| Crystal | Space group | System | Method | Remark | Highest phonon wavenumber at q = 0 (without LO–TO splitting) [cm⁻¹] |
|---|---|---|---|---|---|
| GaCaH5 | P2_1 | - | PBEsol | without LO-TO splitting | 1902 |
| Zn3CdO4 | R3m | -1.6% biaxial strain in the (11-20) plane | SevenNet-l3i5 (machine-learned potential) | without LO-TO splitting | 558 |